Crystal, Space group, Case, Functional, Remark, Result
RuAu₃, Cmmm, -, r2SCAN, -, density ρ 17.39 g/cc; mean nearest-neighbour distance 2.726 Å; a 5.943 Å; cell parameter along the b axis 8.156 Å; cell parameter along the c axis 2.726 Å; mean Au-site bond distance (CN = 12) 2.861 Å
VCr₇, I4/mmm, -, PBEsol, without LO-TO splitting, maximum zone-center phonon frequency (no LO-TO splitting) 350 cm⁻¹
Ti₂ZnSn, I4/mmm, -, r2SCAN, -, a 4.054 Å; cell parameter along the c axis 8.282 Å; density ρ 6.826 g/cc; mean nearest-neighbour distance 2.867 Å
RbK₃AuICl₂, Pm, -, HSE06, -, theoretical VBM–CBM gap 3.62 eV
Mg₂HgZn₃O₆, P3m1, -, r2SCAN, -, V/N 12.6 Å^3/atom
NbPtTl, F-43m, -, r2SCAN, -, conduction-band effective mass 0.19 m0
Rb₂MnI₄, I4/mmm, "(001)-plane biaxial strain: -2.25%, cell clamped out of plane", HSE06, -, theoretical VBM–CBM gap 3.63 eV
CoNiCuAl2, P3m1, +3% shear strain between [0001] and [1-100], HSE06, -, softest optical mode frequency at q = 0 (negative if unstable) 158.8 cm⁻¹